Simulation summary

hydroxylated hexagonal La₂O₃(0001) surface at a coverage of 10.0 OH nm⁻², surface O atom (bonded to 2 H and 2 La; donating 2 H bonds to O; 0.3 Å above the adsorbate-free surface's top heavy atom) beside reacted acetic acid (split into C2H3O2 (on La) and H (on O)), areal coverage of 0.83 per square nanometer / r²SCAN ΔSCF on r²SCAN+rVV10 geometries (remark: its lab check passed, but had no case like this; one of several forms of this termination; the surface is metastable, as it has a lower form; the substrate's O line converged slowly; other products may be lower) / O 1s BE shift from the substrate line (initial-state part only) 2.07 eV